DFT results

PuBiK2O6 in Fm-3m was studied in r2SCAN, where its energy offset ΔE to the next same-spin valence band equals 0.26 eV.
Within r2SCAN+rVV10, Ba5Sn2Te2 in Cmce is found to have a hole eff. mass (c direction) of 0.35 m0 and a mh* (∥ b) of 0.36 m0.
Within r2SCAN shifted to the HSE06 gap, ZnCu2SiSe2S2 in Fmm2 is found to have a refractive index along the a axis at 589 nm of 2.79, a nb(589 nm) of 2.90 and a real part of the refractive index for E ∥ c at 589 nm of 2.91.
PuInSr2O6 in P2_1/c was studied in r2SCAN, where its hole effective density of states (Nv) at room temperature equals 1.8e+20 cm^-3, its energy offset ΔE to the next same-spin valence band equals 0.00 eV and its depth of the opposite-spin valence-band top below the VBM equals 0.98 eV.
MnZnGeO4 in Pnma was studied in r2SCAN+U, where its Zn 3d orbital occupancy per atom equals 9.9, its VBM-referenced center of mass of the occupied Zn 3d partial DOS equals -5.27 eV, its Mn 3d orbital occupancy per atom equals 5.2, its VBM-referenced center of mass of the occupied Mn 3d partial DOS equals -2.07 eV, its Ge 4s orbital occupancy per atom equals 0.5 and its VBM-referenced center of mass of the occupied Ge 4s partial DOS equals -8.11 eV.
ScDyO2Se in P2_1/m was studied in r2SCAN, where its electron effective mass in a direction tilted 10 degrees from the c axis equals 0.59 m0, its effective mass of conduction electrons along a direction inclined 10° to the reciprocal lattice vector a* equals 0.93 m0 and its conduction-band effective mass along b equals 0.96 m0.
CsAlBr4 in Pnma was studied in r2SCAN+rVV10, where its EFG Vzz (Cs) equals -3.09 ×10²¹ V/m², its η of the EFG at Cs equals 0.19, its modulus of the cesium nuclear quadrupole coupling e²Qq/h equals 0.256 MHz, its highest ν_NQR(Cs) equals 0.055 MHz, its EFG Vzz (Al) equals -0.33 ×10²¹ V/m² and its η of the EFG at Al equals 0.65.
Within r2SCAN, CaIrAl5 in P4/mmm is found to have a DOS at EF with SOC of 0.29 per eV per atom and a cohesive energy per atom with spin-orbit coupling (SOC) of 4.30 eV atom⁻¹.
Within r2SCAN, Au2PtMg6 in P-62m is found to have a bandwidth of hyperbolic dispersion of 0.00 eV and a mean imaginary dielectric constant ε₂ due to interband transitions at wavelengths of 800 to 2500 nm of 44.
Within r2SCAN+rVV10, KCu2TeCl8 in P-1 is found to have a dNN(Cu–Cl) of 2.22 Å, a dNN(Te–Cl) of 2.50 Å and a dNN(K–Cl) of 3.07 Å.
SnIr2P in P2_1/c was studied in r2SCAN, where its Ir 5d orbital occupancy per atom equals 8.0, its EF-referenced center of mass of the occupied Ir 5d partial DOS equals -3.64 eV, its Sn 5s orbital occupancy per atom equals 1.4, its EF-referenced center of mass of the occupied Sn 5s partial DOS equals -8.28 eV, its Sn 5p orbital occupancy per atom equals 2.6 and its EF-referenced center of mass of the occupied Sn 5p partial DOS equals -4.17 eV.
Within r2SCAN, BiGa14In in Amm2 is found to have a modulus of the bismuth nuclear quadrupole coupling e²Qq/h of 61.4 MHz and a highest ν_NQR(Bi) of 10.1 MHz.